rev-vdW-DF2 run on substitutional In at a site 1.8 Å below the Rh(100) surface finished: vertical offset of In above the highest atoms of the clean substrate = -1.80 Å, displacement Δr of In from its nominal lattice site = 0.03 Å, r(In–nearest Rh) = 2.71 Å, net Bader charge of In = 0.77 e, largest shift in a host atom's position = 0.10 Å